Computed values

Task: estimate the rSCAN result for Au in Fm-3m.
Answer: density of states within about 0.2 eV of the Fermi level 0.270 states/eV per atom and mean Fermi velocity 14.26 10⁵ m/s